| Formula | Space group | Case | Method | Remark | Substitution energy [eV] |
|---|---|---|---|---|---|
| tetragonal perovskite KNbO3 | - | Sr_K, substituted fraction x = 1/8 | r²SCAN | doubtful | -2.45 |
| 4H-Ge | - | Al_Ge (site 2 of 2), substituted fraction x = 1/32 | PET-MAD-S 1.6 (machine-learned potential) | - | -0.06 |
| ordered Ge0.5Si2.5N4 | I-4, No. 82 | B_Si (site 2 of 2), substituted fraction x = 1/10 | SevenNet-0 (machine-learned potential) | - | 2.57 |
| ordered MnS0.5Se0.5 | R-3m, No. 166 | Br_Se, substituted fraction x = 1/7 | PET-OMat-S (machine-learned potential) | - | 0.18 |
| half-Heusler TiNiSn | - | La_Ti, substituted fraction x = 1/8 | PET-OMat-S (machine-learned potential) | - | 0.82 |
| ordered In0.75Ga0.25Se0.75S0.25 | P3m1, No. 156 | Te_S, substituted fraction x = 1/4 | SevenNet-l3i5+D3(BJ) (machine-learned potential) | - | 0.79 |
| ordered In0.25Ga0.75Te0.5Se0.5 | P3m1, No. 156 | Pb_Ga (next to 1 Ga and 3 Te), substituted fraction x = 1/12 | LDA | doubtful: it includes the strain energy of another functional's geometry | 1.42 |
| AuCu3Sn4 | P2/m | Al substituting for Sn (next to 2 Au and 4 Cu), 1 in 16 | r²SCAN | doubtful: it includes the strain energy of another functional's geometry | -0.15 |
| 6H-ZnS | - | As_S (site 2 of 3), substituted fraction x = 1/18 | r²SCAN+D3(BJ) | - | 2.92 |
| BiInS3 | - | Sn_In in a sheet, substituted fraction x = 1/7 | r²SCAN+rVV10 | doubtful: it includes the strain energy of another functional's geometry | 1.05 |
| Hf3Ge3N8 | Imm2 | C substituting for N (next to 2 Ge and 2 Hf), 1 in 16 | r²SCAN | - | 3.36 |
| TaTi3Si4 | Pmmm, No. 47 | Mg_Ti (site 1 of 3), substituted fraction x = 1/12 | r²SCAN | doubtful: it includes the strain energy of another functional's geometry | 1.80 |
| ordered In0.5Ga0.5Sb | Cm, No. 8 | Al_Ga (6-fold site), substituted fraction x = 1/8 | r²SCAN+rVV10 | doubtful: it includes the strain energy of another functional's geometry | 0.07 |
| Pb4CdSnTe6 | P-3m1, No. 164 | In_Pb (site 2 of 2), substituted fraction x = 1/12 | PET-OMat-S (machine-learned potential) | - | 0.28 |
| tetragonal scheelite BiVO4 | - | In_Bi, substituted fraction x = 1/4 | r²SCAN | - | -0.46 |
| CuBi | P63/mmc | Si substituting for Bi, 1 in 16 | GGA-PBEsol | - | 0.41 |
| NbWS2Se2 | P-6m2, No. 187 | I_Se, substituted fraction x = 1/8 | vdW-DF | doubtful: it includes the strain energy of another functional's geometry | 0.83 |
| SnPbTe2 | R-3m | Bi substituting for Te, 1 in 14 | PET-OMat-S (machine-learned potential) | - | 1.11 |
| In4Ga3P6As | Cm, No. 8 | Se_P (site 5 of 6), substituted fraction x = 1/12 | GGA-PBE | doubtful: it includes the strain energy of another functional's geometry | 0.21 |
| ordered W0.5Mo0.5S1.5Se0.5 | P3m1, No. 156 | Cr_Mo, substituted fraction x = 1/4 | PBE+D3(BJ) | doubtful | 0.85 |
| c-Si | - | As_Si, substituted fraction x = 1/32 | GGA-PBE | - | 0.48 |
| bcc W | - | Ti_W, substituted fraction x = 1/32 | MACE-MPA-0 (machine-learned potential) | - | -0.78 |
| PtCuAl3 | P3m1 | Ag substituting for Pt, under +2% of biaxial strain in the (0001) plane, 1 in 9 | GGA-PBEsol | doubtful: it includes the strain energy of another functional's geometry | 2.58 |
| Cu2O | Pn-3m, No. 224 | N_O, substituted fraction x = 1/8 | SevenNet-l3i5 (machine-learned potential) | - | 2.75 |